DFT results

## Σ53 (6-41)[11-2] symmetric tilt grain boundary in bcc W
r²SCAN results
closest W-W approach: 2.43 angstrom